HSE06 with spin-orbit coupling run on BaPbSn (No. 164) finished: reciprocal-space spacing of the Weyl points (WPs) closest to the Fermi level with the HSE06 hybrid functional = 0.00 Å⁻¹, log10 conduction-band electron density (cm⁻³, HSE06, T = 300 K) = 17.7